Simulation summary

Calculations on MgScS2 (#166) with HISS yield a bulk elastic modulus of 95 GPa.